Computed values

When Cu2OSe (space group P-4m2) is calculated with PBE, the volume per atom is 15.6 Å³/atom.

When CdZnTe2 (space group P3m1) is calculated with RPBE, the volume per atom is 34.3 Å³/atom.